HfSeS, ultrathin sheet | optB88-vdW | E_vac − E_VBM 6.05 eV
Mg2CdO3 (space group Immm), (010) surface, 4.5 Å film | revPBE (remark: doubtful: it includes the strain energy of another functional's geometry) | surface formation energy 0.59 J/m²
tantalum pentoxide (space group Cmmm), (110) slab, 3.7 Å film | PBE (remark: doubtful: it includes the strain energy of another functional's geometry) | surface formation energy 0.54 J/m²
PdAg2 (space group C2/m), (100) slab, 4.6 Å film | PBEsol | average nearest-neighbor distance 2.738 angstrom | slab thickness between the outermost nuclei 2.469 angstrom | shortest interatomic distance 2.664 angstrom
Sn4S4Te3Se, ultrathin sheet | PBEsol | average nearest-neighbor distance 2.688 angstrom | height difference Δz between the highest and lowest atoms 3.334 angstrom | lattice constant a 7.576 angstrom | average distance from Se to its 3 nearest neighbors 2.691 angstrom | average distance from Te to its 3 nearest neighbors 2.905 angstrom
Fe2CoNi (space group P4/mmm), (110) surface, 6.8 Å film | vdW-DF-C09 (remark: doubtful: it includes the strain energy of another functional's geometry) | surface formation energy 3.27 J/m²
BiSb3S3Te3 (space group Cm), ultrathin sheet, 1 layer | r2SCAN (remark: doubtful) | E_vac − E_VBM 5.46 eV
ordered In0.25Ga0.75Te (space group P3m1), lead substituting for gallium (PbGa) (site 1 of 3), 1 in 12 | rev-vdW-DF2 (remark: doubtful: the moment doesn't fit the electron count, so bands are partly filled on this k-mesh) | calculated electronic gap between occupied and empty levels 0.000 eV
α-hafnium, tantalum at a substitutional site (TaHf), 1 in 36 | PBE | D(E) averaged from about 0.4 eV below to about 0.4 eV above EF 0.861 states/eV per atom
Ge9Si (space group Cm), neutral Si-on-Ge antisite (site 2 of 9), 30-atom cell, Si-rich | SevenNet-l3i5 (machine-learned potential) | formation energy 0.00 eV
InAlPSb (space group R3m), (11-20) slab, 6.5 Å film | HSE06@PBE | CBM depth below vacuum 4.44 eV
CdO, (110) film, about 9 Å thick, with Ni for the outermost Cd | PBEsol | electron work function 5.17 eV
Hg2P3Cl (space group C2/c) | PBE+D3(BJ) | calculated electronic band gap 1.09 eV
stishovite (SiO2) (space group P42/mnm), Sb substituting for Si, 1 in 8 | PBE (remark: doubtful) | substitution energy 7.25 eV
MnBiSbTe4 (space group R3m), ultrathin sheet, 2 layers | SCAN | net magnetization 0.71 μB per atom
NiH (space group Fm-3m), neutral H vacancy, 32-atom cell, H-rich | RPBE | formation energy 0.16 eV
Hg8SeS3Te4 (space group P3m1) | PET-OMat-S (machine-learned potential) | ω_max(Γ) of the simulation cell 230.4 1/cm | energy relative to the composition-weighted average of Hg2SeTe and Hg2STe in their P3m1 forms -0.297 meV atom⁻¹
Rh2O3(II)-type indium oxide, (010) slab, 5.6 Å film | HSE06@PBE | calculated electronic band gap 1.89 eV; vs experiment: bulk In2O3 (phase not stated): optical gap 3.7 eV (direct)
Na8Cu4Ti4S15Cl (space group P-6m2) | r2SCAN | D(E) averaged from about 0.4 eV below to about 0.4 eV above EF 0.462 states/eV per atom
HfTiSSe3 (space group Pm) | r²SCAN+rVV10 | D(E) averaged from about 0.4 eV below to about 0.4 eV above EF 0.162 states/eV per atom
Zn2AlCr3S8 (space group R-3m) | PET-OMat-S (machine-learned potential) | E_form -0.84 eV atom⁻¹
Be2YN2Br (space group P-6m2), (11-20) slab, 4.7 Å film | PBE (remark: doubtful: the cells may differ in a second way, such as a distortion that only some of them made, so their differences needn't come from the stated change) | surface formation energy 0.15 J/m²
rock-salt SnTe (space group Fm-3m), Ge substituting for Sn, 1 in 16 | MACE-MPA-0 (machine-learned potential) (remark: doubtful: the cells may differ in a second way, such as a distortion that only some of them made, so their differences needn't come from the stated change) | substitution energy 0.44 eV
cubic Laves phase SrPd2, silver substituting for palladium (AgPd), 1 in 16 | WC | substitution energy 0.56 eV
CoNi3 (space group P63/mmc), (0001) slab, 8.0 Å film | LDA (remark: doubtful: it includes the strain energy of another functional's geometry) | surface formation energy 2.49 J/m²
CuIn4 (space group Ccce) | LDA (remark: doubtful: it includes the strain energy of another functional's geometry) | E_form 0.00 eV atom⁻¹
NaMnSb (space group P4/nmm), neutral antimony-on-sodium antisite (SbNa), 24-atom cell | PW91 | total magnetic moment per cell 0.000 μB | maximum site-projected spin moment 3.907 μB
spinel tin nitride (space group Fd-3m), neutral nitrogen vacancy (VN), 28-atom cell | mBJ (remark: doubtful) | total magnetic moment per cell 0.484 μB | maximum site-projected spin moment 0.080 μB
PtSn4 (space group Ccce), (001) surface, 12.8 Å film | PBEsol | average nearest-neighbor distance 2.695 angstrom | slab thickness between the outermost nuclei 11.56 angstrom | shortest interatomic distance 2.634 angstrom
VSSe (space group P63mc), ultrathin sheet, 2 layers | MS2 | D(E) averaged from about 0.2 eV below to about 0.2 eV above EF 0.779 states/eV per atom
sodium thallide, (001) slab, about 8 Å thick, with Ag for the outermost Na | revPBE+D3(BJ) | D(E) averaged from about 0.2 eV below to about 0.2 eV above EF 0.683 states/eV per atom
AgAl3 (space group C2/m) | PBE | mean atomic volume 16.9 Å3/atom